Computed values

rhombohedral LaPdCuGa (space group R3m) by r2SCAN meta-GGA → La 5d orbital occupancy per atom 2.0, lanthanum 5d band centre (filled states only, Fermi level at zero) -2.29 eV, La 4f orbital occupancy per atom 0.2, lanthanum 4f band centre (filled states only, Fermi level at zero) -1.91 eV, Pd 4d orbital occupancy per atom 9.3, palladium 4d band centre (filled states only, Fermi level at zero) -3.43 eV
monoclinic Rb4I2BrCl (space group P2/m) by r2SCAN+rVV10 → valence-band separation E_v1 − E_v2 0.00 eV